According to DFT (r2SCAN), S$_{\mathrm{Si}}$ in 4H-carborundum (4H polytype, charge 0, on the Si site with 4 C at 1.88 to 1.89 Å) (remark: such values missed their lab check) has an initial-state C 1s binding-energy shift from the perfect crystal (mean over 3 atoms 1.8 Å from the defect's centre) of 1.44 eV, an initial-state C 1s binding-energy shift from the perfect crystal (one atom 2.5 Å from the defect's centre) of -1.69 eV, an initial-state Si 2p binding-energy shift from the perfect crystal (one atom 2.9 Å from the defect's centre, the lower in value of 2 sorts there) of -0.01 eV, an initial-state Si 2p binding-energy shift from the perfect crystal (mean over 2 atoms 2.9 Å from the defect's centre, the higher in value of 2 sorts there) of 0.06 eV, an initial-state Si 2p binding-energy shift from the perfect crystal (mean over 6 atoms 3.1 Å from the defect's centre) of 0.25 eV and an initial-state C 1s binding-energy shift from the perfect crystal (one atom 3.2 Å from the defect's centre) of 0.02 eV.